Simulation summary

formula  system  functional  remark  initial-state Ga 1s core-level binding energy shift relative to the Ga average in the defect-free film [eV]  Ga 1s binding energy shift in the initial-state approximation, relative to the same atom without the defect [eV]
amorphous oxide of Ga and Zn in the atomic ratio 2:1  Ga atom (bonded to 5 O; 3.54 Å from the defect) at interstitial H (charge -1; as H on metal; nearest metals Zn at 1.7 Å, Ga at 1.7 Å, Ga at 2.8 Å, Ga at 3.0 Å and Ga at 3.4 Å)  DFT-r2SCAN  not checked against measurements; a learned potential made the glass; usually not the lowest form at this charge; without the cell's charged background, about 0.2 eV higher per unit of positive charge; with the core hole its sign may differ  -0.23  -0.06
amorphous oxide of Ga and Zn in the atomic ratio 5:1  Ga atom (neighbours O at 1.88, 1.89, 1.93 and 1.98 Å; H at 1.68 Å; nearest metal Ga at 2.78 Å; 1.68 Å from the defect) at interstitial H (charge -1; as H on metal; nearest metals Ga at 1.7 Å, Ga at 1.8 Å, Ga at 2.8 Å, Ga at 3.0 Å and Ga at 3.6 Å)  DFT-r2SCAN  not checked against measurements; a learned potential made the glass; usually not the lowest form at this charge; includes a lasting rearrangement of the glass; without the cell's charged background, about 0.2 eV higher per unit of positive charge; with the core hole its sign may differ  -0.18  -0.05
amorphous oxide of Ga and Zn in the atomic ratio 1:1  Ga atom (bonded to 4 O; 2.41 Å from the defect) at interstitial H (charge +1; as a hydroxyl; nearest metals Zn at 2.3 Å, Zn at 2.3 Å, Ga at 2.4 Å, Zn at 2.5 Å and Ga at 3.0 Å)  DFT-r2SCAN  not checked against measurements; a learned potential made the glass; without the cell's charged background, about 0.2 eV higher per unit of positive charge; with the core hole its sign may differ  0.02  0.31
a-InGaZnO4 model prepared by cooling at 3 K/ps  Ga atom (with a share of the trapped electrons; neighbours O at 1.89, 1.95 and 1.95 Å; nearest metal In at 2.66 Å; 1.56 Å from the defect) at an O vacancy holding one H (charge -1; as H on metal; the missing O was bonded to 1 In, 1 Ga and 1 Zn; nearest metals Ga at 1.6 Å, In at 1.9 Å, Zn at 1.9 Å, Ga at 3.2 Å and In at 3.5 Å)  DFT-r2SCAN  not checked against measurements; a learned potential made the glass; metals trap two of the electrons, and in HSE06 such forms are almost never as stable as charge +1; includes a lasting rearrangement of the glass; without the cell's charged background, about 0.2 eV higher per unit of positive charge; with the core hole its sign may differ  0.48  0.59
amorphous phase of In-Ga-Zn-O with 1:4:1 cation stoichiometry  Ga atom (bonded to 4 O; 3.57 Å from the defect) at an O vacancy (charge 0; the missing O was bonded to 3 Ga; nearest metals Ga at 1.5 Å, Ga at 1.6 Å, Ga at 2.6 Å, Ga at 3.5 Å and Zn at 3.5 Å)  DFT-r2SCAN  not checked against measurements; a learned potential made the glass; with the core hole its sign may differ  0.07  0.51